First-principles data

Q: What does B2GP-PLYP-D3(BJ)//ωB97X-D3(BJ) give for the gas-phase dissociative ionization e⁻ + SiH(OEt)3 → Si(OEt)3 + H⁺ + 2 e⁻ (remark: not checked against measurements)?
A: The thermodynamic threshold (T = 0 K) is 17.62 eV.

Task: estimate the ωB97M-V//ωB97X-D3(BJ) result for the gas-phase dissociative electron attachment e⁻ + GeCl2(SMe2) → GeCl2⁻ + Me2S (remark: not checked against measurements).
Answer: thermodynamic threshold (T = 0 K) -0.64 eV

Task: estimate the B2GP-PLYP-D3(BJ)//ωB97X-D3(BJ) result for the gas-phase ion-pair formation e⁻ + CHFBrI → CHFI⁺ + Br⁻ + e⁻ (remark: not checked against measurements).
Answer: thermodynamic threshold (T = 0 K) 7.52 eV

Q: What does r2SCAN-D4//ωB97X-D3(BJ) give for the ionizing collision of an electron with a free SnBr₂I molecule producing SnBr₂ + I⁺ + 2e (remark: not checked against measurements)?
A: The thermodynamic threshold (T = 0 K) is 11.41 eV.